DFT results

We ran LDA on ScAlN2 (R3m) (+1.6% uniaxial strain along [1-100]) (remark: doubtful) and found that its average electron effective mass is 1.60 m0.

When NaNCO (R3m) (+1.5% biaxial strain in the (0001) plane, other dimensions held) is calculated with PBEsol, the average electron effective mass is 0.65 m0.

We ran SCAN on orthorhombic BaBr2 (Pnma) and found that its average electron effective mass is 0.64 m0.

When anti-CdCl2-type Cs2O (at p = 3 GPa) is calculated with LDA, the average electron effective mass is 0.32 m0.

We ran PBE on wurtzite AlN (P63mc) (+4.5% biaxial strain in the (0001) plane, other dimensions held) and found that its average electron effective mass is 0.26 m0.

We ran PBEsol on NaGaTe2 (sodium gallium telluride) (I-42d) (in the unit cell of CuGaTe2) and found that its average electron effective mass is 0.45 m0.

We ran rSCAN on smithsonite (ZnCO3) (R-3c) and found that its average electron effective mass is 0.70 m0.

We ran PBE on Ga2AlAs3 (gallium aluminum arsenide) (I-4m2) ([100] axis strained uniaxially by +0.75%) and found that its average electron effective mass is 0.06 m0.

When w-BN (P6_3mc) is calculated with revPBE+D3(BJ), the average electron effective mass is 0.42 m0.

When rock-salt LiI (+0.75% (001) biaxial strain) is calculated with LDA (remark: doubtful), the average electron effective mass is 0.58 m0.

When defect chalcopyrite ZnGa2Te4 is calculated with PBEsol, the average electron effective mass is 0.33 m0.

Experiment gives CuI (F-43m) an electron mass of 0.3 m_e (γ, zincblende). When gamma-CuI (F-43m) is calculated with GFN1-xTB (tight binding), the average electron effective mass is 0.16 m0.